Within DD-RSH-CAM, triclinic C7H5Br2NO2 (No. 2) (external pressure of 3 GPa) is found to have a calculated bandgap of 4.7 eV.

monoclinic Hf2PtSe4Te2 (No. 8) was studied in HSE12, where its calculated bandgap equals 1.0 eV.

Within DFT (PBEsol), trigonal Gd2Pd6In (No. 164) is found to have a calculated bandgap of 0.0 eV.

Sn4TeS7 (P3m1) (+3% biaxial strain in the (0001) plane) was studied in DFT-LDA, where its calculated bandgap equals 0.7 eV.

Within DFT (PBEsol), W2Zr3N5 (P-6m2) (on the lattice of W2Mo3N5) is found to have a calculated bandgap of 0.0 eV.

monoclinic Bi2Sb4SeTe8 (No. 8) (+3.6% biaxial strain parallel to (001)) was studied in rev-vdW-DF2 (remark: doubtful: the gap is so narrow that the bands may be crossed or inverted), where its calculated bandgap equals 0.1 eV.

orthorhombic Zn7Cu (No. 69) was studied in DFT-LDA, where its calculated bandgap equals 0.0 eV.

Within optB88-vdW, ZnGaAsS (R3m) (+1.6% biaxial strain in the (0001) plane, other dimensions held) is found to have a calculated bandgap of 0.7 eV.

rhombohedral KLi2LaBr6 (No. 146) was studied in TPSS, where its calculated bandgap equals 4.3 eV.

Within HSE06+D3, triclinic C5H4N2O3Se2 (No. 2) (external pressure of 3 GPa) is found to have a calculated bandgap of 2.8 eV.

Within SCAN0, MgMnMo2O8 (P2) (+1% biaxial strain in the (010) plane) is found to have a calculated bandgap of 3.6 eV.

tetragonal BaScGeF (No. 129) was studied in B1WC, where its calculated bandgap equals 1.6 eV.

TaCu2In (P4/mmm) was studied in PBEsol+SOC, where its calculated bandgap equals 0.0 eV.

Within DFT (PBEsol), trigonal AgIrS2 (No. 164) (lattice fixed to that of NaIrS2) is found to have a calculated bandgap of 0.2 eV.

Within DFT-LDA, tetragonal Au2AgSb (No. 123) (lattice fixed to that of Pd2AgSb) is found to have a calculated bandgap of 0.0 eV.

Within DFT (PBEsol), orthorhombic Y3Rh2ZnAu2 (No. 40) is found to have a calculated bandgap of 0.0 eV.

FeF4 (I-42m) was studied in rVV10, where its calculated bandgap equals 1.3 eV.

A two-dimensional crystal of Ge2Bi2Se5 was studied in GW (G0W0@r²SCAN), where its calculated bandgap equals 1.0 eV.

When unstrained FeNbO4 (monoclinic, P2/c) is measured, the optical gap is 2.04 eV (powder, diffuse reflectance). wolframite-type iron(III) niobate (+2% biaxial strain in (001), no Poisson relaxation) was studied in hybrid DFT (HSE06), where its calculated bandgap equals 3.2 eV.

Within hybrid DFT (HSE06), CdPb2SnS4 (C2/m) is found to have a calculated bandgap of 0.9 eV.

Within r²SCAN+rVV10, VMn3Te8 (R-3m) is found to have a calculated bandgap of 0.0 eV.

NbSnPtS6 (P3m1) (at 2 GPa) was studied in hybrid DFT (HSE06), where its calculated bandgap equals 0.0 eV.

Within evGW@r²SCAN, trigonal ordered Sn0.2Si0.8C (No. 156) is found to have a calculated bandgap of 1.6 eV.

In the lab, unstrained Au3Cu (ordered L1_2, Pm-3m) shows a band gap of 0 eV (metallic, no gap). Within optB88-vdW, L12-ordered Au3Cu (+2% biaxial strain parallel to (111)) is found to have a calculated bandgap of 0.0 eV.